SG4 predicts that TaVB4 (Pmma, No. 51) has a calculated band gap of 0.00 eV.

PBEsol+D3(BJ) predicts that GaAl2Sb3 (P3m1, No. 156) (P3m1 configuration, 17% heteroatomic pairs) has a calculated band gap of 0.39 eV.

LDA predicts that C15Bi2O15W3 (P-1) (at 1 GPa) has a calculated band gap of 2.01 eV.

rMS-RPBEl predicts that Au4Ge (P4/nbm, No. 125) has a calculated band gap of 0.00 eV.